Hf-Au-In compound HfAuIn (No. 216); r2SCAN (remark: without LO-TO splitting); highest zone-center phonon frequency 161 cm-1
beryllium silver tin selenide (BeAg₂SnSe₄) (No. 82); r²SCAN+D3(BJ); formation energy -0.43 eV/atom
SrPbF4 (R-3m); PET-MAD-S 1.6 (machine-learned potential); lowest optical phonon at the zone centre (negative if imaginary) 67.04 cm⁻¹; mean lattice thermal conductivity at 300 K 2.193 W/(m K); lattice thermal conductivity across the c axis at 300 K 2.363 W/(m K); lattice thermal conductivity along the c axis at 300 K 1.855 W/(m K); mean lattice thermal conductivity at 300 K with a single isotope of each element 2.194 W/(m K)
AlB₂P₂Sb (No. 156); revTPSS; mean electron effective mass 0.35 m_e
Ba4Hf3SnO12 (P4/mmm); PBEsol (remark: without LO-TO splitting); highest zone-center phonon frequency 733 cm-1
Al₂TeSe₄ (No. 87), +2% isotropic strain within the (001) plane; r2SCAN (remark: without LO-TO splitting); highest zone-center phonon frequency 421 cm-1
Al4As3Bi (P-43m), on the lattice of Ga4As3Bi; QSGW; calculated smallest direct gap 1.150 eV
MoSiGe (P3212), +0.75% biaxial strain in the (0001) plane; HSE06; lattice constant a 4.709 Å; lattice constant c 6.622 Å; density 7.703 g/cm³; mean distance to the nearest neighbour 2.587 Å; shortest distance from Si to its first shell of neighbours 2.586 Å; longest distance from Si to its first shell of neighbours 2.731 Å
MgBe2SeS2 (Cc), -1.2% uniaxial strain along [001]; HSE06 (remark: without LO-TO splitting); highest zone-center phonon frequency 565 cm-1
manganese palladium germanide (Mn₄Pd₄Ge) (No. 139), fixed Ag₄Pd₄Ge cell; HSE06; net magnetic moment 2.05 μB/atom
La-Y-Bi compound LaYBi₂ (No. 166), +1% equibiaxial strain in (101̄0), other strain components zero; HSE06; density of states within about 0.2 eV of the Fermi level 0.094 states/eV per atom; energy relative to the unstrained cell 2.662 meV/atom; mean in-plane stress, positive in tension 1.239 GPa
CsKAgSb (Ama2); r2SCAN; volume 38.9 Å³/atom
W₂S₅O (No. 12); PET-MAD-S 1.6 (machine-learned potential) (remark: doubtful: it relaxed to a cell whose proportions differ from the given one's by over 8%); volume 25.5 Å³/atom
CdSiF₆ (No. 148); DD-r²SCANH+SOC; calculated smallest direct gap 11.68 eV
Al₃GaAsSb₃ (No. 160), uniaxially strained by -1.5% along [11̄00]; r2SCAN; lowest optical phonon at the zone centre (negative if imaginary) 42.80 cm⁻¹
In₄S₂Te₃Se (No. 1), -2% isotropic strain within the (010) plane; PBEsol; calculated band gap 0.78 eV